Computed values

## Mn2PtNi9 [P4/mmm]
PBEsol results
magnetic moment: 0.92 μB per atom

## tetragonal Co2 Fe1 Rh1 [P4/mmm]
WC results
magnetic moment: 1.62 μB per atom

## tetragonal Mg2 Mn1 Sc2 [I4/mmm]
PBEsol+SOC results
magnetic moment: 0.17 μB per atom

## tetragonal Ag3 Al3 Co2 [P4/mmm], at 10 GPa
PBEsol results
magnetic moment: 0.09 μB per atom

## paramontroseite vanadium dioxide
BEEF-vdW results
magnetic moment: 0.33 μB per atom

## Fe5Co2Ni5 [C2/m]
r2SCAN results
magnetic moment: 1.79 μB per atom

## tetragonal Cr4 Fe3 Ni1 [P-4m2]
r2SCAN results
remark: doubtful
magnetic moment: 0.51 μB per atom

## tetragonal Co3 Fe1 Mn1 Pd3 [P4mm]
PBEsol results
magnetic moment: 1.50 μB per atom

## tetragonal Ag1 Co1 [P4/nmm], on the lattice of CoPt
HSE06 results
magnetic moment: 0.99 μB per atom

## tetragonal Ge1 Mn1 Zn1 [P4/nmm]
LDA results
remark: not the ground state
magnetic moment: 0.57 μB per atom

## cubic thallium manganese fluoride (TlMnF3) [Pm-3m], +2% uniaxial strain along [001]
HSE06 results
magnetic moment: 0.00 μB per atom

## FeCo3Zn4 [P4/mmm], +3% biaxial strain in the (001) plane
OFR2 results
magnetic moment: 0.78 μB per atom

## orthorhombic cerium bromide (CeBr3) [Cmcm]
PBEsol+SOC results
magnetic moment: 0.23 μB per atom

## trigonal S3 Se5 Ti3 V1 [P3m1], -1.5% uniaxial strain along [1-100]
r2SCAN+D3(BJ) results
magnetic moment: 0.09 μB per atom

## orthorhombic Cr1 Ni6 W1 [Pmm2], +2% uniaxial strain along [010]
PBEsol results
magnetic moment: 0.00 μB per atom

## orthorhombic Al2 Co1 O8 S1 [Cmmm], -0.8% biaxial strain in the (001) plane
PBEsol results
magnetic moment: 0.08 μB per atom

## trigonal Mn1 O6 Ra1 Te1 [P312], at 2 GPa
PBEsol results
magnetic moment: 0.33 μB per atom

## rhombohedral manganese(III) sulfide (Mn2S3) [R-3c], at 3 GPa
LDA results
magnetic moment: 0.00 μB per atom

## cubic Cr1 Rh3 [Pm-3m], +2.4% uniaxial strain along [111]
MN15-L results
remark: doubtful
magnetic moment: 0.53 μB per atom

## BaOsPtO6 [P-31c]
PBEsol results
magnetic moment: 0.22 μB per atom

## trigonal Al1 Ba1 Ir1 O6 [P-31m]
r2SCAN results
remark: doubtful
magnetic moment: 0.03 μB per atom

## monoclinic Cr1 H6 Na3 [C2/m]
mBJ results
magnetic moment: 0.30 μB per atom

## trigonal C1 Gd2 N2 O2 [P-3m1], +1.6% biaxial strain in the (0001) plane
PBEsol results
magnetic moment: 2.00 μB per atom

## V2MoO6 [P-31m], +2.4% biaxial strain in the (0001) plane
r2SCAN results
magnetic moment: 0.44 μB per atom